Crystal & Case & Theory & Remark & F 1s binding energy (referenced to the vacuum level of the adsorbate-free surface, calibrated to one measured line) [eV] \\
\hline
pristine monoclinic HfO₂(001) & F atom (in C5HF6O2; bonded to C; F-C 1.32 Å; one of 2 alike) of reacted hexafluoroacetylacetone (enol) (split into C5HF6O2 (on Hf and O) and H (on O)), coverage 0.95 per nm² & r2SCAN ΔSCF on r2SCAN+rVV10 geometries & its lab check passed, but had no case like this; the surface is metastable, as it has a lower form; other products may be lower & 693.41 \\